Mo₉NiSi₆ in No. 121 | DFT-r2SCAN | Bader partial charge averaged over Mo sites 0.35 e | Bader partial charge averaged over Ni sites -0.24 e | Bader partial charge averaged over Si sites -0.49 e